DFT results

Crystal	Case	Method	Remark	Surface density of contacts between the film's O and the electrode's Ti [per nm²]	Minimum O(film)–Ti(electrode) interatomic distance d$_{min}$ [Å]	Mean contact distance between the film's oxygen and the electrode's titanium atoms [Å]	Surface density of contacts between the film's Zr and the electrode's Ti [per nm²]	Minimum Zr(film)–Ti(electrode) interatomic distance d$_{min}$ [Å]	Mean contact distance between the film's zirconium and the electrode's titanium atoms [Å]
(001)-oriented polar orthorhombic Hf$_{0.5}$Zr$_{0.5}$O$_2$ (space group Pca2_1) between short-circuited titanium-terminated TiN(111) electrodes	8 cation planes thick, ordered alloy, rock-salt TiN strained to fit the film, abrupt single-domain model, polarization counted from cubic fluorite, with 1/2 O added and 1/2 H added for each outermost cation at its top interface, polarized toward the top interface, at the interface that the polarization points away from	r2SCAN+rVV10	not checked against measurements	22.7	2.07	2.16	13.9	2.92	3.48